Computed values

Q: What does r²SCAN give for an extra Ge atom in amorphous Zr2Al2O7 (charge +2, Fermi level at mid-gap, mean over cells' lowest sites) (remark: not checked against measurements; a learned potential made the glass)?
A: The E_sol (ref. bulk Ge) is 1.20 eV and the insertion energy relative to an isolated Ge atom is -2.68 eV.

Q: What does RPBE on r²SCAN geometries give for Li on the Ru site in ruthenium monosilicide in Pm-3m (rich limits set by the pure elements or spontaneous vacancies, ignoring other compounds) (remark: not checked against measurements)?
A: The solution energy of Li under Ru-rich conditions, relative to bulk Li is 0.90 eV and the solution energy of Li under Si-rich conditions, relative to bulk Li is 0.43 eV.

Q: What does optB86b-vdW on r²SCAN geometries give for Cr on the Ta site in tantalum(IV) carbide in Fm-3m (remark: not checked against measurements)?
A: The defect formation energy of dissolved Cr, chemical potentials fixed by bulk Cr and bulk Ta is 1.76 eV.

Task: estimate the optB86b-vdW on r²SCAN geometries result for Fe on the N site in dititanium nitride in P42/mnm (rich limits set by the pure elements or spontaneous vacancies, ignoring other compounds) (remark: not checked against measurements).
Answer: solution energy of Fe under Ti-rich conditions, relative to bulk Fe 1.90 eV and solution energy of Fe under N-rich conditions, relative to bulk Fe 6.25 eV

Q: What does r²SCAN give for Sn on the N site in Ta4N5 in I4/m (the lowest of the inequivalent sites, rich limits set by the pure elements or spontaneous vacancies, ignoring other compounds) (remark: not checked against measurements)?
A: The solution energy of Sn under Ta-rich conditions, relative to bulk Sn is 4.84 eV and the solution energy of Sn under N-rich conditions, relative to bulk Sn is 6.41 eV.

Task: estimate the rev-vdW-DF2 on r²SCAN+rVV10 geometries result for one N2 molecule in vitreous La2Si2O7 (at one cell's lowest site, centred 1.54 Å from the nearest atom of the undisturbed glass, closest contact N to La 2.73 Å) (remark: not checked against measurements; a learned potential made the glass; bonds of the glass change).
Answer: incorporation energy relative to the isolated gas species (negative if bound) 0.48 eV

Task: estimate the r²SCAN+rVV10 on r²SCAN geometries result for amorphous LaAlO3 with one added Sn atom (charge +1, Fermi level at mid-gap, mean over cells' lowest sites) (remark: not checked against measurements; a learned potential made the glass).
Answer: E_sol (ref. bulk Sn) 1.34 eV and insertion energy relative to an isolated Sn atom -2.04 eV

Task: estimate the RPBE on r²SCAN geometries result for K on the Al site in AlMo3 in Pm-3n (rich limits set by the pure elements or spontaneous vacancies, ignoring other compounds) (remark: not checked against measurements).
Answer: solution energy of K under Mo-rich conditions, relative to bulk K 7.62 eV and solution energy of K under Al-rich conditions, relative to bulk K 8.54 eV